DFT results

[DFT (r2SCAN)] L10 PtCo, uniaxially strained by +1% along [001]: mean lateral strain ε_lat = -0.283 %
[DFT (PBEsol)] CuRu4Nb3 (I4/mmm): atomic volume = 14.7 Å³ per atom
[DFT (r2SCAN)] Al2AgTi (P4/mmm): elastic stiffness constant C13 = 101.0 GPa, elastic stiffness constant C33 = 137.3 GPa, elastic stiffness constant C44 = 82.55 GPa, Poisson's ratio (Voigt–Reuss–Hill average) = 0.296, polycrystalline P-wave velocity = 5.930 km s⁻¹, polycrystalline transverse sound velocity = 3.192 km s⁻¹
[r2SCAN+rVV10] HPbOI (C2/m): average distance between each O atom and its closest neighbour = 0.969 Å
[DFT (r2SCAN)] ZnPb3Se2Te2 (R3m): atomic volume = 30.5 Å³ per atom
[DFT (PBEsol)] TiZr2HfN4 (Pmmm): compression modulus = 273 GPa
[HISS] Sn2La4Ca2AsN (I4/mmm): lowest Γ-point phonon frequency excluding acoustic modes (imaginary reported as negative) = -38.06 cm-1
[MACE-MPA-0 (machine-learned potential)] AuRuZrSc (P4mm): atomic volume = 18.6 Å³ per atom
[mBJ] Nb2InScO8 (P2) (remark: doubtful): electron band mass = 2.56 m_0
[SevenNet-l3i5 (machine-learned potential)] Bi4CdSb4Se (R3m) (remark: without LO-TO splitting): top zone-centre optical mode = 178 cm-1
[r2SCAN+D3(BJ)] HfSe3 (P21/m), -1% biaxial strain in the (001) plane (remark: without LO-TO splitting): top zone-centre optical mode = 291 cm-1 [measured: unstrained HfSe3 (P21/m): highest zone-centre phonon 296 cm⁻¹ (298 K, Ag mode, Raman)]
[hybrid DFT (HSE06)] Pb2AlNbO6 (Fm-3m), +1.2% shear strain between [001] and [110]: theoretical energy band gap = 3.55 eV